DFT results

Q: What does DFT-HSE06 give for In7Te [Fm-3m] (+1.6% uniaxial strain along [111])?
A: The energy relative to the unstrained cell is 0.068 meV/atom and the uniaxial stress, positive in tension is 0.294 GPa.